First-principles data

r²SCAN predicts that V4Si2CN [P-3m1, no. 164] has an imaginary dielectric function ε_2 (interband only) at 0.5 eV of 63, an imaginary dielectric function ε_2 (interband only) at 0.75 eV of 40, an imaginary dielectric function ε_2 (interband only) at 1 eV of 49, an imaginary dielectric function ε_2 (interband only) at 1.25 eV of 46, an imaginary dielectric function ε_2 (interband only) at 1.5 eV of 28 and an imaginary dielectric function ε_2 (interband only) at 2 eV of 19.

r²SCAN+rVV10 gives KNaCdTe2 [I-4m2, no. 119] a computed smallest direct band-gap energy E_g,dir of 1.47 eV and a computed E_gap with SO coupling of 1.33 eV.

r²SCAN gives Ti2FeNiRh2Al2 [P-4m2, no. 115] a resistivity × MFP, worst axis of 25.1 ×10⁻¹⁶ Ω m².

r²SCAN gives CaAl2C2 [P-3m1, no. 164] a valence-band separation E_v1 − E_v2 of 0.00 eV.